{"compound": "Mn3FePt12", "space_group": "P4/mmm, no. 123", "method": "DFT-r2SCAN", "density of states at the Fermi level [per eV per atom]": 0.71}